Simulation summary

indium gallium aluminum arsenide In₃Ga₂AlAs₆ (space group C222, #21) / r2SCAN+D3(BJ)-ATM / formation energy per atom: -0.42 eV atom⁻¹
Al₃As₃Si₃SeS₂ (space group P31m, #157) / rev-vdW-DF2 / formation energy per atom: -0.51 eV atom⁻¹